{"formula": "Ti4Nb4Re4Hg3", "sg": "I4/mmm", "xc": "r²SCAN", "density [g/cm³]": 12.30, "energy above competing phases [meV/atom]": 34, "cohesive energy [eV/atom]": 5.32, "states at Fermi level [per eV per atom]": 0.49}